First-principles data

compound  space group  system  functional  remark  result
La<sub>2</sub>Ag<sub>2</sub>O<sub>5</sub>  No. 12  Hg at the Ag position (Hg<sub>Ag</sub>), 1 in 8  BLYP  -  density of states within about 0.4 eV of the Fermi energy 0.189 states/eV per atom
SnHg<sub>3</sub>S<sub>4</sub>  No. 121  (100) surface plane, 9.0 Å film  r²SCAN  -  surface energy per unit area 0.27 J/m2
CoCu<sub>3</sub>  No. 187  -  r2SCAN-L  -  density of states within about 0.2 eV of the Fermi energy 0.530 states/eV per atom; average Fermi velocity 5.109 10⁵ m/s; spin polarisation in the vicinity of the Fermi level -39.86 %; largest atomic spin magnetic moment 1.650 Bohr magnetons
Ta4Pt5  I4/mmm  -  r²SCAN  -  theoretical band gap E<sub>g</sub> 0.00 eV
Ca2CrNbO6  P21/c  -  HSE06  not the ground state  magnetic moment 0.30 μB/atom
HfTi<sub>6</sub>Sn<sub>4</sub>  No. 166  neutral Ti antisite on the Hf site (Ti<sub>Hf</sub>), 44-atom cell  PBEsol  -  density of states within about 0.4 eV of the Fermi energy 1.024 states/eV per atom
HfTiMoPd  No. 99  -  PBEsol  -  elastic constant C<sub>13</sub> 118.9 GPa; elastic constant C<sub>33</sub> 275.8 GPa; elastic constant C<sub>44</sub> 50.75 GPa; Hill-averaged Poisson ratio 0.345; aggregate compressional wave velocity V<sub>P</sub> 4.846 km s⁻¹; aggregate shear-wave velocity V<sub>S</sub> 2.356 km s⁻¹
Ca<sub>2</sub>C<sub>2</sub>At  No. 15  (010) surface plane, 4.2 Å film  HSE06  doubtful: it includes the strain energy of another functional's geometry  surface energy per unit area 0.50 J/m2